First-principles data

Formula, Case, Method, Remark, Result
amorphous GaZnO_x (Ga/Zn = 1/2), "O atom (bonded to 1 Ga and 2 Zn at 1.82 to 2.10 Å), quenched structure 3, no defects", r²SCAN with semicore states, such values missed their lab check; a learned potential made the glass, quadrupole coupling C_Q of ¹⁷O -4.84 MHz
amorphous In-Ga-Zn oxide (In:Ga:Zn = 1:1:4), "O atom (bonded to 1 In and 3 Zn; 3.07 Å from the defect) at an O vacancy (charge 0; the missing O was bonded to 4 Zn; nearest metals Zn at 1.6 Å, Zn at 1.9 Å, Zn at 1.9 Å, Zn at 3.0 Å and In at 3.6 Å)", LAK on r²SCAN geometries, such values missed their lab check; a learned potential made the glass, quadrupole coupling C_Q of ¹⁷O -1.58 MHz
amorphous GaZnO_x (Ga/Zn = 5/1), "O atom (bonded to 3 Ga; 2.69 Å from the defect) at an O vacancy holding one H (charge +1; as H on metal; the missing O was bonded to 2 Ga and 1 Zn; nearest metals Ga at 1.8 Å, Ga at 2.2 Å, Zn at 2.4 Å, Ga at 2.9 Å and Ga at 3.1 Å)", LAK on r²SCAN geometries, such values missed their lab check; a learned potential made the glass, quadrupole coupling C_Q of ¹⁷O 5.69 MHz
amorphous In-Ga oxide (In:Ga = 2:1), "O atom (bonded to 3 In and 1 Ga at 1.96 to 2.19 Å), defect-free, quenched sample 4", LAK on r²SCAN geometries, such values missed their lab check; a learned potential made the glass, quadrupole coupling C_Q of ¹⁷O 1.70 MHz
amorphous InGaZnO4, "O atom (bonded to 2 In and 2 Ga; 3.56 Å from the defect) at an O vacancy holding one H (charge -1; as H on metal; the missing O was bonded to 3 In and 1 Zn; nearest metals In at 2.1 Å, In at 2.1 Å, In at 2.4 Å, Zn at 2.4 Å and Zn at 3.0 Å)", LAK on r²SCAN geometries, "such values missed their lab check; a learned potential made the glass; it may ionize in a larger cell; metals trap two of the electrons, and in HSE06 such forms are almost never as stable as charge +1", quadrupole coupling C_Q of ¹⁷O 1.63 MHz
amorphous indium gallium zinc oxide with an atomic ratio of In:Ga:Zn = 2:3:1, "O atom (bonded to 3 In and 1 Zn; 2.74 Å from the defect) at an O vacancy (charge 0; the missing O was bonded to 2 In, 1 Ga and 1 Zn; nearest metals Zn at 1.6 Å, Ga at 1.7 Å, In at 2.4 Å, In at 2.6 Å and In at 3.5 Å)", HSE06 on r²SCAN geometries, such values missed their lab check; a learned potential made the glass, quadrupole coupling C_Q of ¹⁷O -4.87 MHz
amorphous indium gallium zinc oxide with an atomic ratio of In:Ga:Zn = 1:4:1, "O atom (bonded to 1 In, 1 Ga and 2 Zn; 3.46 Å from the defect) at interstitial H (charge +1; as a hydroxyl; nearest metals Ga at 2.3 Å, Zn at 2.4 Å, Zn at 2.4 Å, Ga at 2.7 Å and Ga at 3.0 Å)", HSE06 on r²SCAN geometries, such values missed their lab check; a learned potential made the glass, quadrupole coupling C_Q of ¹⁷O 2.16 MHz
amorphous indium gallium zinc oxide with an atomic ratio of In:Ga:Zn = 3:2:1, "O atom (bonded to 1 In and 2 Ga; to 2 In and 2 Ga without the defect; 3.22 Å from the defect) at interstitial H (charge -1; as a hydroxyl; nearest metals Ga at 2.4 Å, In at 2.8 Å, In at 3.0 Å, In at 3.2 Å and Ga at 3.2 Å)", r²SCAN, "such values missed their lab check; a learned potential made the glass; it may ionize in a larger cell; metals trap two of the electrons, and in HSE06 such forms are almost never as stable as charge +1; includes a lasting rearrangement of the glass", quadrupole coupling C_Q of ¹⁷O 4.82 MHz; field-gradient asymmetry η 0.31
amorphous indium gallium zinc oxide with an atomic ratio of In:Ga:Zn = 1:3:2, "O atom (bonded to 1 Ga and 3 Zn at 1.89 to 2.00 Å), quenched structure 8, no defects", LAK on r²SCAN geometries, such values missed their lab check; a learned potential made the glass, quadrupole coupling C_Q of ¹⁷O 1.49 MHz
amorphous InGaO_x (In/Ga = 1/1), "O atom (bonded to 1 In and 2 Ga; to 1 In and 3 Ga without the defect; 1.51 Å from the defect) at an O vacancy (charge +2; the missing O was bonded to 1 In and 2 Ga; nearest metals Ga at 1.8 Å, Ga at 2.3 Å, In at 2.5 Å, In at 3.1 Å and In at 3.4 Å)", r²SCAN, such values missed their lab check; a learned potential made the glass, quadrupole coupling C_Q of ¹⁷O 3.96 MHz; field-gradient asymmetry η 0.77
amorphous indium gallium zinc oxide with an atomic ratio of In:Ga:Zn = 1:2:1, "O atom (bonded to 2 Ga and 1 Zn; 2.80 Å from the defect) at an O vacancy holding one H (charge +1; as H on metal; the missing O was bonded to 2 In, 1 Ga and 1 Zn; nearest metals Zn at 2.0 Å, In at 2.2 Å, In at 2.3 Å, Ga at 2.5 Å and In at 3.3 Å)", r²SCAN, such values missed their lab check; a learned potential made the glass, quadrupole coupling C_Q of ¹⁷O 6.34 MHz; field-gradient asymmetry η 0.42
amorphous In-Zn oxide (In:Zn = 2:1), "O atom (bonded to 3 In and 1 Zn at 2.01 to 2.22 Å), defect-free, quenched sample 5", LAK on r²SCAN geometries, "such values missed their lab check; a learned potential made the glass; the sign means little, as η is near 1", quadrupole coupling C_Q of ¹⁷O -1.70 MHz
amorphous InZnO_x (In/Zn = 1/3), "O atom (bonded to 3 In and 1 Zn at 1.96 to 2.37 Å), quenched structure 6, no defects", LAK on r²SCAN geometries, such values missed their lab check; a learned potential made the glass, quadrupole coupling C_Q of ¹⁷O 2.70 MHz
amorphous indium gallium zinc oxide with an atomic ratio of In:Ga:Zn = 3:1:1, "O atom (bonded to 2 In and 2 Ga; 3.63 Å from the defect) at interstitial H (charge -1; as H on metal; nearest metals In at 1.8 Å, In at 2.0 Å, Ga at 3.2 Å, Zn at 3.3 Å and Ga at 3.5 Å)", LAK on r²SCAN geometries, such values missed their lab check; a learned potential made the glass; usually not the lowest form at this charge, quadrupole coupling C_Q of ¹⁷O 1.60 MHz
amorphous indium gallium zinc oxide with an atomic ratio of In:Ga:Zn = 10:1:1, "O atom (bonded to 3 In; 3.80 Å from the defect) at interstitial H (charge +1; as a hydroxyl; nearest metals Ga at 2.4 Å, In at 2.6 Å, In at 2.8 Å, In at 2.9 Å and Zn at 3.2 Å)", LAK on r²SCAN geometries, such values missed their lab check; a learned potential made the glass; includes a lasting rearrangement of the glass, quadrupole coupling C_Q of ¹⁷O 3.27 MHz
amorphous InGaO_x (In/Ga = 1/5), "O atom (bonded to 1 In and 2 Ga; 3.82 Å from the defect) at interstitial H (charge +1; as a hydroxyl; nearest metals Ga at 2.3 Å, Ga at 2.5 Å, In at 2.5 Å, Ga at 2.6 Å and Ga at 3.0 Å)", HSE06 on r²SCAN geometries, such values missed their lab check; a learned potential made the glass, quadrupole coupling C_Q of ¹⁷O 5.68 MHz